Calculated properties

Calculations on VRhIrGa in I-4m2 with r2SCAN with spin–orbit coupling yield a magnetocrystalline anisotropy energy per unit volume of 0.21 MJ/m³ and an E_MAE of 0.14 meV per magnetic atom.
Calculations on a CuI (100) (F-43m)/ZnSnAs2 (100) (I-42d) heterostructure, lattice match 3 with r2SCAN+rVV10 (remark: not checked against measurements) yield a VBO (film relative to the substrate) of 0.50 eV and a CBO (film relative to the substrate) of 1.76 eV.